Density: calculated and measured

UO2(OH)2 (Pbca): calculated: r2SCAN+rVV10 5.91 g/cm³ | lab: 5.73 g/cm³ (β); 6.71 g/cm³ (α, X-ray density, X-ray powder diffraction); 5.67 g/cm³ (β)
AcOBr (P4/nmm): calculated: HSE06 7.622 g/cm³; optB86b-vdW 7.79 g/cm³; r2SCAN 7.61 g/cm³ | lab: 7.9 g/cm³ (tetragonal, 298 K); 7.89 g/cm³ (tetragonal)
Zn2GeO4 (R-3): calculated: HSE06 4.72 g/cm³; r2SCANh 4.81 g/cm³; r2SCAN 4.78 g/cm³ | lab: 4.82 g/cm³ (hexagonal); 4.823 g/cm³ (R-3)
alpha-quartz-type FePO4: calculated: HSE06 2.86 g/cm³; PBE 2.77 g/cm³ | lab: 3.05 g/cm³ (α, 298 K, average of five determinations, crystal structure); 3.02 g/cm³ (α, trigonal)
Cs2In6Ge3Te14 (P-3m1): calculated: r2SCAN 5.01 g/cm³; r2SCAN+rVV10 5.22 g/cm³ | lab: 5.3 g/cm³ (trigonal, X-ray density)
K2MnF5·H2O (P21/m): calculated: r2SCAN+U 2.79 g/cm³ | lab: 2.71 g/cm³ (298 K, pycnometry); 2.75 g/cm³ (flotation)
BiCuOSe (P4/nmm): calculated: LDA 9.328 g/cm³; HSE06 8.83 g/cm³; PBE 8.576 g/cm³ | lab: 8.9 g/cm³ (298 K, theoretical density from cell)
Tm3Al5O12 garnet: calculated: r2SCAN 6.58 g/cm³; HSE06+D3 6.73 g/cm³ | lab: 6.48 g/cm³ (garnet)
Ga3Cl7 (Pna21): calculated: r2SCAN+rVV10 2.88 g/cm³ | lab: 2.74 g/cm³
γ-S (P2/c): calculated: r2SCAN+rVV10 2.09 g/cm³; HSE06+D3 2.14 g/cm³ | lab: 2.05 g/cm³ (gamma, monoclinic, given as specific gravity); 2.02 g/cm³ (γ (rosickyite), calculated from X-ray cell); 2.04 g/cm³ (gamma monoclinic)
β-FeB: calculated: r2SCAN 6.81 g/cm³; PBEsol 7.086 g/cm³; PBE 6.952 g/cm³ | lab: 6.71 g/cm³ (X-ray density); 6.75 g/cm³; 6.706 g/cm³ (X-ray); 6.73 g/cm³ (orthorhombic)
HgGa2S4 (I-4): calculated: HSE06+D3 5.1 g/cm³; HSEsol 5.02 g/cm³ | lab: 4.95 g/cm³ (direct experimental density, not x-ray)